Q: What does HSE give for a substitutional Ge impurity at the N site (Ge_{N}) in beta-Si3N4 (charge +2, spin 1/2, on the N site with 3 Si at a mean 1.73 Å, about C1 symmetry, nucleus: N with 3 Si at 1.71 to 1.74 Å, 2.95 Å from the atom with the most spin) (remark: this charge is never the stable one)?
A: The ¹⁴N isotropic hyperfine coupling constant is 12.8 MHz, the ¹⁴N dipolar HFCC A_dip (A∥ = A_iso + 2A_dip) is 3.96 MHz, the quadrupolar coupling constant CQ for nitrogen-14 is -1.76 MHz, the electric field gradient asymmetry parameter is 0.16, the N↑ − N↓ in the atom's Voronoi cell is 0.074 electrons and the integrated s spin density inside the atomic PAW sphere is 0.005 electrons.

Q: What does DD-PBE0 on HSE06 geometries give for Ti at an interstitial site (Ti_{i}) in hexagonal GaN (charge +3, spin 1/2, about Cs symmetry, nucleus: N with 1 Ti at 1.83 Å and 3 Ga at 1.98 to 2.05 Å, 1.83 Å from the atom with the most spin)?
A: The ¹⁴N isotropic hyperfine coupling constant is -4.05 MHz, the ¹⁴N dipolar HFCC A_dip (A∥ = A_iso + 2A_dip) is 0.77 MHz, the quadrupolar coupling constant CQ for nitrogen-14 is -1.89 MHz and the N↑ − N↓ in the atom's Voronoi cell is -0.027 electrons.

Q: What does DD-PBE0 on HSE06 geometries give for a vacancy of N next to interstitial H in wurtzite AlN in P63mc (charge -1, spin 1/2, about C1 symmetry, nucleus: N with 4 Al at 1.85 to 1.94 Å, 4.85 Å from the atom with the most spin)?
A: The ¹⁴N isotropic hyperfine coupling constant is 16.1 MHz, the ¹⁴N dipolar HFCC A_dip (A∥ = A_iso + 2A_dip) is 1.49 MHz, the quadrupolar coupling constant CQ for nitrogen-14 is -0.31 MHz and the N↑ − N↓ in the atom's Voronoi cell is 0.037 electrons.

Task: estimate the HSE result for the H-C pair (H_{i}–C_{N}) in sinoite (Si2N2O) (charge -1, spin 1/2, about C1 symmetry, nucleus: N with 3 Si at 1.68 to 1.74 Å, 2.27 Å from the atom with the most spin) (remark: this charge is never the stable one).
Answer: ¹⁴N isotropic hyperfine coupling constant 7.82 MHz, ¹⁴N dipolar HFCC A_dip (A∥ = A_iso + 2A_dip) 1.65 MHz, quadrupolar coupling constant CQ for nitrogen-14 -1.88 MHz, electric field gradient asymmetry parameter 0.24, N↑ − N↓ in the atom's Voronoi cell 0.030 electrons and integrated s spin density inside the atomic PAW sphere 0.003 electrons